Simulation summary

Task: estimate the DFT (r2SCAN) result for a neutral Se vacancy (VSe) (site 2 of 3) in ordered Y2Se2.5Te0.5 (C2/m) (calculated in a cell of 30 atoms).
Answer: average outward movement of the atoms coordinating the defect site 0.394 Å and displacement d_max of the most displaced host atom 0.425 Å